Simulation summary

PBEsol ΔSCF on r²SCAN+rVV10 geometries gives a surface Ir atom (bonded to 9 Ir, and to P of the adsorbate; 1.0 Å below the adsorbate-free surface's top heavy atom) beside intact adsorbed PCl3 on Ir(111), with a quarter layer of O in fcc hollows (2×2) (coverage 0.98 per nm²) (remark: its lab check passed, but had no case like this; at best metastable, as a reacted form is lower) an Ir 4f7/2 BE (vs. E_F, one-point calibration to experiment) of 60.64 eV and an Ir 4f7/2 CLS relative to the substrate component of -0.17 eV.